crystal, symmetry, case, method, computed band gap [eV]
HfSe₆VZr, No. 146, -, PBEsol+DMFT, 0.00
InNbRuSc, No. 99, -, LDA (VWN), 0.00
Fe₂MgO₃, No. 71, lattice parameters set to MgCu₂O₃ values, DFT-r2SCAN, 0.00
NiCuAl2, P4/mmm, +2% biaxial strain in the (001) plane, WC, 0.00
GaIn₂N₅Sc₂, No. 166, -, evGW0@r²SCAN, 2.73
Au₂Nb₃, No. 139, -, LAK, 0.00
CuPPt₅, No. 123, biaxially strained by +0.75% in the (001) plane, DFT-r2SCAN, 0.00
B₄Co₃Fe₄Pd, No. 38, sheared by +3.6% between the [100] and [010] axes, DFT-PBEsol, 0.00
HfNb2Pd15Si3, Cmmm, -, DFT-HSE06, 0.00
Cl₅Cs₂MoO, No. 107, -, DFT-r2SCAN, 1.48
Ge₂O₄Sn, No. 26, -, DFT-PBEsol, 1.36
CoNbPb, No. 189, -, DFT-PBEsol, 0.00